1. amorphous gallium zinc oxide with an atomic Ga:Zn ratio of 1:2, Zn atom (neighbours O at 1.92, 1.94, 1.99 and 2.05 Å; nearest metal Zn at 2.72 Å; 4.99 Å from the defect) at an O vacancy holding one H (charge 0; as H on metal; the missing O was bonded to 1 Ga and 3 Zn; nearest metals Ga at 1.7 Å, Zn at 2.0 Å, Zn at 2.8 Å, Zn at 3.1 Å and Ga at 3.5 Å): r2SCAN (remark: not checked against measurements; a learned potential made the glass; the structure isn't a minimum in HSE06; it may ionize in a larger cell; the isotropic part lacks core polarization; this form is never the stable one in HSE06) a_iso(⁶⁷Zn) 20.5 MHz, smallest-magnitude ⁶⁷Zn A-tensor principal component 20.1 MHz, ⁶⁷Zn hyperfine tensor eigenvalue of second-largest magnitude 20.3 MHz, principal value of A(⁶⁷Zn) with the largest magnitude 21.2 MHz